Computed values

- pristine TiN(100) after an uptake of 11.2 Cl atoms nm⁻², recoil ejection of Cl from the surface, single trajectory, topmost Cl bonded to 1 surface Ti atom and given 3.312 eV of kinetic energy along the outward normal, 0.71 nm² supercell, T = 0 K: r2SCAN molecular dynamics (remark: the fragment may still share charge with the slab where its flight was stopped) attractive force drawing Cl back to the surface after 14.25 fs 2.13 eV/Å, attractive force drawing Cl back to the surface after 27.6 fs 1.69 eV/Å, attractive force drawing Cl back to the surface after 47.24 fs 0.85 eV/Å, attractive force drawing Cl back to the surface after 72.51 fs 0.25 eV/Å